First-principles data

Task: estimate the PBEsol + defect scattering theory result for Ir on Mo's site in MoSi2 (space group I4/mmm) (remark: not checked against measurements; only the initial slope, as a whole at.% may add far less; may not be converged with the cell's size).
Answer: direction-averaged residual resistivity per atomic percent in the dilute limit 128 μΩ cm per at.%

Task: estimate the LAK + defect scattering theory result for W on Ir's site in IrAl (space group Pm-3m) (remark: not checked against measurements; may not be converged with the cell's size; spin-orbit coupling would change it).
Answer: specific residual resistivity (dilute limit) 14.1 μΩ cm per at.%

Q: What does PBEsol + defect scattering theory give for a substitutional S impurity at the Al site (S_Al) in Al3Sc (space group Pm-3m, #221) (remark: not checked against measurements)?
A: The specific residual resistivity (dilute limit) is 18.1 μΩ cm per at.%.

Q: What does RPBE + defect scattering theory give for a substitutional Rh impurity (Rh_Ir) in Ir (space group Fm-3m, #225) (remark: spin-orbit coupling would change it)?
A: The specific residual resistivity (dilute limit) is 0.176 μΩ cm per at.%.

Task: estimate the PBEsol + defect scattering theory result for a substitutional La impurity (La_Nb) in Nb (space group Im-3m, #229).
Answer: specific residual resistivity (dilute limit) 4.33 μΩ cm per at.%

Task: estimate the PBEsol + defect scattering theory result for a substitutional Co impurity at the W site (Co_W) in WSi2 (space group I4/mmm, #139) (remark: not checked against measurements; only the initial slope, as a whole at.% may add far less; may not be converged with the cell's size; it's magnetic in only some functionals).
Answer: direction-averaged residual resistivity per atomic percent in the dilute limit 90.9 μΩ cm per at.%

Task: estimate the PBEsol + defect scattering theory result for antisite Al on the Hf sublattice (Al_Hf) in Al3Hf (space group I4/mmm, #139) (Strukturbericht D0_22) (remark: not checked against measurements).
Answer: direction-averaged residual resistivity per atomic percent in the dilute limit 27.2 μΩ cm per at.%

Q: What does PBEsol + defect scattering theory give for an O interstitial defect (O_i) in TiSi (space group Pnma, #62) (remark: not checked against measurements; only the initial slope, as a whole at.% may add far less)?
A: The direction-averaged residual resistivity per atomic percent in the dilute limit is 43.5 μΩ cm per at.%.

Q: What does LAK + defect scattering theory give for a substitutional Nb impurity at the Ru site (Nb_Ru) in RuAl (space group Pm-3m, #221) (remark: not checked against measurements; may not be converged with the cell's size)?
A: The specific residual resistivity (dilute limit) is 6.54 μΩ cm per at.%.

Q: What does PBEsol + defect scattering theory give for antisite Pd on the Al sublattice (Pd_Al) in Pd2Al3 (space group P-3m1, #164) (Al(2d) site) (remark: not checked against measurements)?
A: The direction-averaged residual resistivity per atomic percent in the dilute limit is 10.7 μΩ cm per at.%.

Q: What does r2SCAN + defect scattering theory give for a C interstitial defect (C_i) in TiSi2 (space group Cmcm, #63) (remark: not checked against measurements)?
A: The direction-averaged residual resistivity per atomic percent in the dilute limit is 22.5 μΩ cm per at.%, the residual resistivity increase per at.% of defects along [100], dilute limit is 13.4 μΩ cm per at.%, the dρ_0,b/dc (c → 0) is 37.0 μΩ cm per at.% and the Δρ_0,c per at.% in the dilute limit is 17.2 μΩ cm per at.%.

Task: estimate the LAK + defect scattering theory result for a substitutional Re impurity at the Si site (Re_Si) in CoSi2 (space group Fm-3m, #225) (remark: not checked against measurements).
Answer: specific residual resistivity (dilute limit) 15.9 μΩ cm per at.%

Task: estimate the RPBE + defect scattering theory result for antisite Al on the Lu sublattice (Al_Lu) in Al3Lu (space group Pm-3m, #221) (remark: not checked against measurements).
Answer: specific residual resistivity (dilute limit) 11.0 μΩ cm per at.%

Q: What does r2SCAN + defect scattering theory give for fluorine displaced off-center from the silicon lattice site in ZrSi2 (space group Cmcm, #63) (Si 4c site with nearest-neighbor Si at 2.60 Å) (remark: not checked against measurements)?
A: The direction-averaged residual resistivity per atomic percent in the dilute limit is 37.3 μΩ cm per at.%, the residual resistivity increase per at.% of defects along [100], dilute limit is 18.3 μΩ cm per at.%, the dρ_0,b/dc (c → 0) is 79.7 μΩ cm per at.% and the Δρ_0,c per at.% in the dilute limit is 13.8 μΩ cm per at.%.

Task: estimate the RPBE + defect scattering theory result for Ru on Zr's site in Al3Zr (space group I4/mmm) (D023 structure) (remark: not checked against measurements).
Answer: direction-averaged residual resistivity per atomic percent in the dilute limit 62.7 μΩ cm per at.%

Task: estimate the RPBE + defect scattering theory result for Si on Cu's site in CuAl (space group C2/m) (the 2a Cu site, cell with β = 125°) (remark: not checked against measurements).
Answer: direction-averaged residual resistivity per atomic percent in the dilute limit 7.02 μΩ cm per at.%